Calculated properties

PET-MAD-S 1.6+D3(BJ) (machine-learned potential) run on ordered Sr0.5Ca0.5Te [R3m, rhombohedral] finished: E − E(P4/mmm) = 58.38 meV per atom